Computed values

formula, space group, theory, remark, result
Ta8Ti, No. 139, DFT-r2SCAN, the magnetic order is undecided, largest atomic magnetic moment 0.55 μB; magnetization 0.00 T; modulus of the electron spin polarization P(E_F) 0.00 %; magnetic energy difference ΔE = E_other − E_FM (lowest-energy other order) -7 meV per magnetic atom
CeSiSm, No. 139, r²SCAN+rVV10, 4f moments left out, largest atomic magnetic moment 0.64 μB; magnetization 0.17 T; modulus of the electron spin polarization P(E_F) 27 %; magnetic energy difference ΔE = E_other − E_FM (lowest-energy other order) 27 meV per magnetic atom
O24Sc7V9, No. 1, r²SCAN+U+rVV10, -, largest atomic magnetic moment 1.57 μB; magnetization 0.48 T; magnetic energy difference ΔE = E_other − E_FM (lowest-energy other order) 1 meV per magnetic atom
MgGaVO4, P4122, r²SCAN+U, -, largest atomic magnetic moment 1.51 μB; magnetization 0.00 T; magnetic energy difference ΔE = E_other − E_FM (lowest-energy other order) -53 meV per magnetic atom
Ca16Cr15TeO48, P-1, r²SCAN+U, the magnetic order is undecided, largest atomic magnetic moment 2.10 μB; magnetization 0.33 T; magnetic energy difference ΔE = E_other − E_FM (lowest-energy other order) -6 meV per magnetic atom
ludwigite-type AlBNi2O5, -, r²SCAN+U, -, largest atomic magnetic moment 1.69 μB; magnetization 0.00 T; magnetic energy difference ΔE = E_other − E_FM (lowest-energy other order) -6 meV per magnetic atom
Al4Ni15V, No. 83, DFT-r2SCAN, -, largest atomic magnetic moment 0.29 μB; magnetization 0.13 T; modulus of the electron spin polarization P(E_F) 72 %
Bi15NbO48Sc16, No. 1, DFT-r2SCAN, the magnetic order is undecided, largest atomic magnetic moment 0.91 μB; magnetization 0.02 T; magnetic energy difference ΔE = E_other − E_FM (lowest-energy other order) 0.0 meV per magnetic atom
Cu2Rh, No. 164, r²SCAN+rVV10, the magnetic order is undecided, largest atomic magnetic moment 0.28 μB; magnetization 0.00 T; modulus of the electron spin polarization P(E_F) 0.00 %; magnetic energy difference ΔE = E_other − E_FM (lowest-energy other order) -1 meV per magnetic atom
PtPu5Ru2, No. 140, DFT-r2SCAN, -, largest atomic magnetic moment 4.89 μB; magnetization 1.73 T; modulus of the electron spin polarization P(E_F) 72 %; magnetic energy difference ΔE = E_other − E_FM (lowest-energy other order) 48 meV per magnetic atom
Ba8Nb7O24, No. 156, DFT-r2SCAN, the magnetic order is undecided, largest atomic magnetic moment 0.10 μB; magnetization 0.01 T; modulus of the electron spin polarization P(E_F) 16 %
Fe5Si, No. 71, DFT-r2SCAN, -, largest atomic magnetic moment 2.83 μB; magnetization 2.08 T; modulus of the electron spin polarization P(E_F) 47 %; magnetic energy difference ΔE = E_other − E_FM (lowest-energy other order) 47 meV per magnetic atom
Ni5O8, No. 12, r²SCAN+U, -, largest atomic magnetic moment 1.62 μB; magnetization 0.00 T; magnetic energy difference ΔE = E_other − E_FM (lowest-energy other order) -14.2 meV per magnetic atom
Mn7F16, R-3, r²SCAN+U, -, largest atomic magnetic moment 4.16 μB; magnetization 0.00 T; magnetic energy difference ΔE = E_other − E_FM (lowest-energy other order) -3 meV per magnetic atom
Ba8AgGa2, C2/m, r²SCAN+rVV10, the magnetic order is undecided, largest atomic magnetic moment 0.05 μB; magnetization 0.01 T; modulus of the electron spin polarization P(E_F) 12 %
Ba5O14V5, No. 8, r²SCAN+rVV10, -, largest atomic magnetic moment 1.63 μB; magnetization 0.03 T; magnetic energy difference ΔE = E_other − E_FM (lowest-energy other order) -5 meV per magnetic atom
Mg4VO5, I4/m, r²SCANh, -, largest atomic magnetic moment 2.20 μB; magnetization 0.00 T; magnetic energy difference ΔE = E_other − E_FM (lowest-energy other order) -43 meV per magnetic atom
Mn16PdCr7O32, P1, DFT-HSE06, the magnetic order is undecided, largest atomic magnetic moment 4.07 μB; magnetization 0.42 T; magnetic energy difference ΔE = E_other − E_FM (lowest-energy other order) -32 meV per magnetic atom
Hf4NbScSi4, No. 83, DFT-r2SCAN, -, largest atomic magnetic moment 0.15 μB; magnetization 0.05 T; modulus of the electron spin polarization P(E_F) 6 %
Gd3LuMo6O24, No. 1, DFT-r2SCAN, the magnetic order is undecided, largest atomic magnetic moment 6.89 μB; magnetization 0.53 T; magnetic energy difference ΔE = E_other − E_FM (lowest-energy other order) 0.0 meV per magnetic atom
Mn3P4V, No. 6, DFT-r2SCAN, -, largest atomic magnetic moment 2.73 μB; magnetization 0.00 T; modulus of the electron spin polarization P(E_F) 0.00 %; magnetic energy difference ΔE = E_other − E_FM (lowest-energy other order) -34 meV per magnetic atom
B4Fe2V, No. 71, DFT-PBEsol, -, largest atomic magnetic moment 1.08 μB; magnetization 0.48 T; modulus of the electron spin polarization P(E_F) 56 %; magnetic energy difference ΔE = E_other − E_FM (lowest-energy other order) 5 meV per magnetic atom
HfNbO4, No. 109, DFT-r2SCAN, -, largest atomic magnetic moment 0.46 μB; magnetization 0.00 T
ScCrTeO6, P321, DFT-r2SCAN, the magnetic order is undecided, largest atomic magnetic moment 2.42 μB; magnetization 0.12 T; magnetic energy difference ΔE = E_other − E_FM (lowest-energy other order) -5 meV per magnetic atom
CoCu3Si8P12, P1, DFT-r2SCAN, -, largest atomic magnetic moment 1.53 μB; magnetization 0.00 T; magnetic energy difference ΔE = E_other − E_FM (lowest-energy other order) -20 meV per magnetic atom
Ga2N2Ti3V, No. 156, DFT-r2SCAN, -, largest atomic magnetic moment 0.85 μB; magnetization 0.00 T; modulus of the electron spin polarization P(E_F) 0.00 %; magnetic energy difference ΔE = E_other − E_FM (lowest-energy other order) -44 meV per magnetic atom
B2MnO6Zr, No. 148, r²SCAN+U, -, largest atomic magnetic moment 4.33 μB; magnetization 0.00 T; magnetic energy difference ΔE = E_other − E_FM (lowest-energy other order) -1 meV per magnetic atom
Ag2Eu3, No. 127, DFT-r2SCAN, -, largest atomic magnetic moment 7.05 μB; magnetization 1.70 T; modulus of the electron spin polarization P(E_F) 43 %; magnetic energy difference ΔE = E_other − E_FM (lowest-energy other order) 19 meV per magnetic atom
Ba2MnO5Ti, No. 46, r²SCAN+U, -, largest atomic magnetic moment 3.68 μB; magnetization 0.00 T; magnetic energy difference ΔE = E_other − E_FM (lowest-energy other order) -121 meV per magnetic atom
Ni6SbY12, No. 204, DFT-r2SCAN, the magnetic order is undecided, largest atomic magnetic moment 0.05 μB; magnetization 0.03 T; modulus of the electron spin polarization P(E_F) 18 %
Ge2MnTe4, No. 166, r²SCAN+rVV10, -, largest atomic magnetic moment 3.92 μB; magnetization 0.00 T; modulus of the electron spin polarization P(E_F) 0.00 %; magnetic energy difference ΔE = E_other − E_FM (lowest-energy other order) -11 meV per magnetic atom
FeN, F-43m, DFT-r2SCAN, -, largest atomic magnetic moment 3.18 μB; magnetization 0.00 T; magnetic energy difference ΔE = E_other − E_FM (lowest-energy other order) -275 meV per magnetic atom